DFT results

- indium telluride (In2Te) (Cmcm), (100) slab, d_slab = 4.3 Å: HSE12s (remark: doubtful: it includes the strain energy of another functional's geometry) E_surf 0.3 J m⁻²
- barium calcium silicide (BaCaSi) (Pnma), (010) slab, d_slab = 5.0 Å: GGA-PBEsol E_surf 0.5 J m⁻²
- lithium vanadium fluoride (LiVF4) (Cmmm), (010) slab, d_slab = 10.0 Å: GGA-PBEsol E_surf 0.1 J m⁻²
- Y3PtIn5 (P-62m), (10-10) surface, 19.2 Å film: PET-OMat-S (machine-learned potential) E_surf 0.9 J m⁻²
- Ti-Ni-Cu compound TiNi2Cu (P4/mmm), (110) slab, d_slab = 4.3 Å: HSE12 (remark: doubtful: it includes the strain energy of another functional's geometry) E_surf 1.8 J m⁻²
- Fe-Co-Pt-Ni compound Fe6CoPt2Ni (P4mm), (110) slab, d_slab = 7.7 Å: HSEsol (remark: doubtful: it includes the strain energy of another functional's geometry) E_surf 2.4 J m⁻²
- Ta (Im-3m), (001) surface, 11.5 Å film: WC (remark: doubtful: it includes the strain energy of another functional's geometry) E_surf 2.8 J m⁻² [experimental value: Ta (Im-3m): mean surface energy 2.5 J/m² (solid at melting point)]
- indium vanadium selenide (InVSe2) (P-6m2), (11-20) slab, d_slab = 9.8 Å: HISS (remark: doubtful: it includes the strain energy of another functional's geometry) E_surf 0.5 J m⁻²
- Rh-Co-Ga compound Rh4CoGa5 (P4/mmm), (110) slab, d_slab = 4.2 Å: HSE06 hybrid DFT (remark: doubtful: it includes the strain energy of another functional's geometry) E_surf 1.6 J m⁻²
- magnesium cadmium zinc telluride (MgCd3ZnTe5) (R3m), (11-20) slab, d_slab = 4.5 Å: PET-OMat-S+D3(BJ) (machine-learned potential) E_surf 0.3 J m⁻²
- CdHgOSe (Pca21), (100) surface, 13.4 Å film: r2SCAN+rVV10 (remark: doubtful: it includes the strain energy of another functional's geometry) E_surf 0.5 J m⁻²
- AgBO2 (C2/c), (001) slab, d_slab = 11.4 Å: PET-OMAD-S (machine-learned potential) E_surf 0.7 J m⁻²
- RhCo (P-3m1), (10-10) surface, 11.3 Å film: GGA-PBEsol E_surf 2.6 J m⁻²
- scandium gallium nitride (Sc3Ga2N5) (Immm), (010) slab, d_slab = 4.4 Å: r2SCAN+D3(BJ) E_surf 1.3 J m⁻²
- Ca4PtAu (C2/c), (001) surface, 10.9 Å film: SevenNet-0 (machine-learned potential) E_surf 0.4 J m⁻²
- yttrium zirconium arsenide (YZrAs) (I4/mmm), (100) slab, d_slab = 4.0 Å: HISS (remark: doubtful: it includes the strain energy of another functional's geometry) E_surf 1.5 J m⁻²
- Mg-In-Ga compound Mg6In2Ga (P-62m), (10-10) slab, d_slab = 6.9 Å: r2SCAN meta-GGA E_surf 0.7 J m⁻²
- silver gold sulfide (Ag3AuS2) (Ibam), (010) slab, d_slab = 19.0 Å: GGA-PBEsol E_surf 0.3 J m⁻²
- magnesium mercury zinc sulfide (Mg2HgZnS4) (I-42m), (100) slab, d_slab = 14.2 Å: OFR2 (remark: doubtful: it includes the strain energy of another functional's geometry) E_surf 1.0 J m⁻²
- Mg-Hf-Ti compound Mg2Hf2Ti (I4/mmm), (110) slab, d_slab = 6.4 Å: DFT-LDA (remark: doubtful: it includes the strain energy of another functional's geometry) E_surf 1.8 J m⁻²
- Sr4Sb2N (I4/mmm), (100) slab, d_slab = 10.0 Å: r2SCAN+SOC (remark: doubtful: it includes the strain energy of another functional's geometry) E_surf 0.7 J m⁻²
- AlBAs2 (P-4m2), (100) surface, 16.4 Å film: GGA-PBEsol E_surf 0.8 J m⁻²
- Ti2NbSb (P4/mmm), (110) surface, 7.3 Å film: MACE-MPA-0 (machine-learned potential) E_surf 1.3 J m⁻²
- cadmium sulfide (CdS) (R3m), (11-20) slab, d_slab = 8.2 Å: SevenNet-0 (machine-learned potential) E_surf 0.3 J m⁻²
- lanthanum yttrium bismuth telluride (LaYBiTe) (R3m), (11-20) slab, d_slab = 4.5 Å: PET-MAD-S 1.6 (machine-learned potential) E_surf 0.8 J m⁻²
- WRh (P4/mmm), (101) surface, 8.9 Å film: GGA-PBEsol E_surf 3.0 J m⁻²
- Co-Ni-Ga compound CoNi2Ga6 (P-3m1), (10-10) slab, d_slab = 3.5 Å: MACE-MPA-0 (machine-learned potential) E_surf 1.2 J m⁻²
- strontium lanthanum tin oxide (Sr2La4Sn3O2) (I4/mmm), (101) slab, d_slab = 14.5 Å: r2SCAN meta-GGA E_surf 0.8 J m⁻²
- Ba2Sr7 (P-3m1), (10-11) surface, 10.5 Å film: WC (remark: doubtful: it includes the strain energy of another functional's geometry) E_surf 0.7 J m⁻²
- Ti-In-Bi compound Ti5In2Bi (I4/mmm), (100) slab, d_slab = 6.3 Å: r2SCAN meta-GGA E_surf 1.4 J m⁻²
- Ca-Zn-Al compound CaZn3Al (I4mm), (100) slab, d_slab = 4.2 Å: PET-MAD-S 1.6 (machine-learned potential) E_surf 1.0 J m⁻²
- iron niobium oxide (Fe2Nb2O7) (C2/m), (010) slab, d_slab = 4.0 Å: r2SCAN meta-GGA E_surf 0.6 J m⁻²